DFT results

We ran HSE06 on r2SCAN geometries on a Ga atom (bonded to 5 O; to 6 O without the defect; 3.73 Å from the defect) at an O vacancy (charge 0; the missing O was bonded to 3 In and 1 Ga; nearest metals Ga at 1.6 Å, In at 1.8 Å, In at 2.6 Å, In at 2.7 Å and Ga at 3.2 Å) in amorphous In-Ga-Zn-O (In:Ga:Zn = 1:4:1) (remark: such values missed their lab check; a learned potential made the glass) and found that its quadrupole coupling C_Q of ⁷¹Ga is 17.5 MHz. We ran LAK on r2SCAN geometries on a Ga atom (bonded to 4 O at 1.81 to 1.88 Å) (the lower in coupling of 2 such) in amorphous InGaO_x (In/Ga = 1/1) (pristine structure from quench run 7) (remark: such values missed their lab check; a learned potential made the glass) and found that its quadrupole coupling C_Q of ⁷¹Ga is 15.7 MHz. When a Ga atom (bonded to 4 O; 3.89 Å from the defect) at interstitial H (charge -1; as H on metal; nearest metals Zn at 1.6 Å, Zn at 1.7 Å, Zn at 2.8 Å, Zn at 2.8 Å and Ga at 2.9 Å) in amorphous In-Ga-Zn oxide (In:Ga:Zn = 1:3:6) is calculated with HSE06 on r2SCAN geometries (remark: such values missed their lab check; a learned potential made the glass; usually not the lowest form at this charge; includes a lasting rearrangement of the glass; the sign means little, as η is near 1), the quadrupole coupling C_Q of ⁷¹Ga is -10.6 MHz. When a Ga atom (bonded to 5 O at 1.84 to 2.09 Å) in amorphous In-Ga-Zn-O (In:Ga:Zn = 3:2:1) (pristine structure from quench run 8) is calculated with r2SCAN with semicore states (remark: such values missed their lab check; a learned potential made the glass; the sign means little, as η is near 1), the quadrupole coupling C_Q of ⁷¹Ga is 17.7 MHz. When a Ga atom (bonded to 5 O at 1.87 to 1.99 Å) in amorphous Ga-Zn oxide (Ga:Zn = 5:1) (defect-free, quenched sample 5) is calculated with LAK on r2SCAN geometries (remark: such values missed their lab check; a learned potential made the glass), the quadrupole coupling C_Q of ⁷¹Ga is 22.3 MHz. When a Ga atom (bonded to 4 O; 3.95 Å from the defect) at interstitial H (charge -1; as H on metal; nearest metals In at 1.8 Å, In at 1.9 Å, Ga at 2.8 Å, In at 3.1 Å and In at 3.4 Å) in amorphous InGaO_x (In/Ga = 3/1) is calculated with HSE06 on r2SCAN geometries (remark: such values missed their lab check; a learned potential made the glass; usually not the lowest form at this charge), the quadrupole coupling C_Q of ⁷¹Ga is 23.0 MHz. We ran LAK on r2SCAN geometries on a Ga atom (bonded to 4 O; 3.13 Å from the defect) at an O vacancy holding two H (charge 0; as two H on metals; the missing O was bonded to 3 In and 1 Ga; nearest metals Ga at 1.9 Å, In at 2.3 Å, In at 2.4 Å, In at 2.8 Å and Zn at 3.3 Å) in low-density amorphous InGaZnO4 (5.53 g/cm³) (remark: such values missed their lab check; a learned potential made the glass; includes a lasting rearrangement of the glass) and found that its quadrupole coupling C_Q of ⁷¹Ga is -14.1 MHz. We ran HSE06 on r2SCAN geometries on a Ga atom (bonded to 4 O; 3.70 Å from the defect) at an O vacancy (charge +2; the missing O was bonded to 1 In, 1 Ga and 2 Zn; nearest metals Ga at 1.9 Å, Zn at 2.3 Å, Zn at 2.3 Å, In at 2.8 Å and Zn at 3.4 Å) in amorphous In-Ga-Zn-O (In:Ga:Zn = 1:3:2) (remark: such values missed their lab check; a learned potential made the glass) and found that its quadrupole coupling C_Q of ⁷¹Ga is 24.3 MHz.